Calculated properties

Task: estimate the HSE06+D3 result for C5N4 (space group R3c) (sheared by +2.25% between the [1-100] and [11-20] axes).
Answer: calculated smallest direct gap 7.643 eV, energy relative to the unstrained cell 0.223 meV/atom and shear stress 0.166 GPa

Task: estimate the HSE06+D3(BJ) result for Mo3TiS4Se4 (space group P3m1).
Answer: calculated smallest direct gap 1.356 eV

Task: estimate the TASK result for Ga2BPAs2 (space group Imm2) ((001) plane strained biaxially by +3%).
Answer: calculated smallest direct gap 1.147 eV

Q: What does HSE06+D3 give for HfTeHI (space group R3m) (+4.5% shear strain between [1-100] and [0001])?
A: The calculated smallest direct gap is 2.662 eV, the hole mass (harmonic mean over directions) is 0.552 m_e, the energy relative to the unstrained cell is 1.181 meV/atom and the shear stress is 0.401 GPa.

Q: What does mTASK give for ordered In0.25Al0.75As0.75P0.25 (space group Amm2) (sheared by +3% between the [100] and [001] axes)?
A: The calculated smallest direct gap is 2.316 eV.

Task: estimate the HSE06 result for Fr2NiF6 (francium nickel fluoride) (space group Fm-3m) ((001) plane strained biaxially by +0.75%).
Answer: calculated smallest direct gap 4.584 eV and hole mass (harmonic mean over directions) 2.753 m_e

Task: estimate the HSE06 result for La2WO6 (lanthanum tungsten oxide) (space group Pmn2_1) (-2.25% biaxial strain in (001), no Poisson relaxation).
Answer: calculated smallest direct gap 4.417 eV

Q: What does PBEsol give for ordered Cd0.75Zn0.25Te (space group P-43m)?
A: The calculated smallest direct gap is 0.751 eV.

Task: estimate the M06-SX result for Ba2Ag4Sn2SeS5Te2 (space group P1).
Answer: calculated smallest direct gap 1.486 eV

Task: estimate the HLE17 result for CaSbO3 (space group R-3) (at the lattice parameters of CaBiO3).
Answer: calculated smallest direct gap 2.051 eV

Q: What does HSE06 give for NbTl2O3F (space group I4mm) (-0.5% [100] uniaxial strain)?
A: The calculated smallest direct gap is 3.597 eV.

Q: What does HSE06+D3(BJ) give for C8O4Se2 (space group Pca2_1) (at the lattice parameters of C8O4S2)?
A: The calculated smallest direct gap is 2.047 eV.

Task: estimate the HSE06 result for Ag2AsOF5 (space group Imm2) ((001) plane strained biaxially by -1%).
Answer: calculated smallest direct gap 3.316 eV, median energy of the optical transitions 13.09 eV, energy relative to the unstrained cell 0.874 meV/atom and mean in-plane stress, positive in tension -0.575 GPa

Task: estimate the PBE0 result for Mg3BeN2O (space group P4/mmm).
Answer: calculated smallest direct gap 3.269 eV

Q: What does PBE0@PBE give for TeCl4 (space group I41/amd)?
A: The calculated smallest direct gap is 4.692 eV.

Q: What does r2SCAN give for RbKH2I4 (space group I422) (+1.5% uniaxial strain along [100])?
A: The calculated smallest direct gap is 4.239 eV.